Calculated properties

Q: What does r2SCAN meta-GGA give for Ti₅NiGa₄ (space group P4/mmm)?
A: The saturation magnetic polarisation J_s is 0.11 T and the spin polarisation at the Fermi level is 12 %.

Q: What does r²SCAN+rVV10 give for K2NaScI6 (space group R3)?
A: The minimum Sc–I interatomic distance is 2.89 Å, the minimum Na–I interatomic distance is 3.11 Å and the minimum K–I interatomic distance is 3.46 Å.